Crystal & Symmetry & System & Method & Result \\
\hline
RbF$_{2}$ & I4/mmm, No. 139 & - & r²SCAN+D4 & DOS within ~0.2 eV of E$_{F}$ 1.361 states/eV per atom; avg. Fermi velocity v$_{F}$ 1.270 10⁵ m/s \\
Cd$_{2}$Sn$_{2}$S$_{3}$Te & Amm2, No. 38 & on the lattice of Pb2Sn2S3Te & rVV10 & DOS within ~0.2 eV of E$_{F}$ 0.170 states/eV per atom \\
SrMgAg$_{2}$Si$_{2}$ & P$\bar{3}$m1, No. 164 & - & DFT-r2SCAN & DOS within ~0.2 eV of E$_{F}$ 0.394 states/eV per atom \\
Sr$_{2}$Ir$_{2}$InSi & P4mm, No. 99 & - & DFT-HSE06 & DOS within ~0.2 eV of E$_{F}$ 0.390 states/eV per atom \\
Au2Br3Cl & Pm & - & r²SCAN+D3(BJ) & DOS within ~0.2 eV of E$_{F}$ 0.736 states/eV per atom \\
β1-trinickel silicide & - & - & r²SCAN-L & DOS within ~0.2 eV of E$_{F}$ 0.581 states/eV per atom; avg. Fermi velocity v$_{F}$ 1.491 10⁵ m/s \\
La$_{3}$Au & P4/mmm, No. 123 & - & rMS-RPBEl & DOS within ~0.2 eV of E$_{F}$ 1.457 states/eV per atom; avg. Fermi velocity v$_{F}$ 2.962 10⁵ m/s \\
InGa$_{2}$N$_{2}$As & Imm2, No. 44 & +1.5% biaxial strain in the (001) plane & DFT-HSE06 & DOS within ~0.2 eV of E$_{F}$ 0.066 states/eV per atom; energy difference ΔE with respect to the unstrained lattice 3.102 meV per atom; mean in-plane stress σ$_{∥}$ (positive = tensile) 2.070 GPa \\
Zr6CdGa & Pm-3 & - & DFT-HSE06 & DOS within ~0.2 eV of E$_{F}$ 0.367 states/eV per atom \\
Mn$_{2}$FeRu & Pmm2, No. 25 & at 4 GPa & DFT-HSE06 & DOS within ~0.2 eV of E$_{F}$ 0.759 states/eV per atom; avg. Fermi velocity v$_{F}$ 4.199 10⁵ m/s \\
MgLaScCd & F$\bar{4}$3m, No. 216 & -1% uniaxial strain along [100] & r²SCAN+D3(BJ) & DOS within ~0.2 eV of E$_{F}$ 1.108 states/eV per atom; avg. Fermi velocity v$_{F}$ 2.627 10⁵ m/s; energy difference ΔE with respect to the unstrained lattice 0.440 meV per atom; uniaxial tensile stress (negative in compression) -0.569 GPa \\
TiNbWRu & Pmmm, No. 47 & - & AM05 & DOS within ~0.2 eV of E$_{F}$ 0.574 states/eV per atom; avg. Fermi velocity v$_{F}$ 4.820 10⁵ m/s \\